Calculated properties

Q: What does r²SCAN ΔSCF on r²SCAN+rVV10 geometries give for a Hf atom (in C11H13Hf; bonded to 11 C, and to O of the surface) of the adsorbed product of the step O-H* + HfCp2Me2 → O-Hf(C5H5)2Me* + CH4 on hydroxylated monoclinic HfO2(-111), with 2.3 terminal OH and 2.3 bridging OH per nm² (coverage 0.76 per nm²) (remark: its lab check passed, but had no case like this; the product may have lower forms; less sure for a transition metal in a compound)?
A: The core-level Hf 4f7/2 binding-energy shift (relative to the substrate's own line) is -0.65 eV, the initial-state part of the Hf 4f7/2 shift (relative to the substrate's own line) is -0.52 eV and the final-state (screening) part of the Hf 4f7/2 shift (relative to the substrate's own line) is -0.13 eV.